We ran optB88-vdW on rev-vdW-DF2 geometries on an ordered monolayer of the thiol C12H10S (R-SH → RS* + ½ H2, R = biphenyl-4-yl) on pristine (100) facet of Cu (3.94 molecules per nm², 2 per cell) (remark: not checked against measurements; without the metal adatoms that real thiolates bind) and found that its energy of reaction per attached molecule starting from the unfunctionalised substrate and the gas (negative if downhill) is -2.33 eV.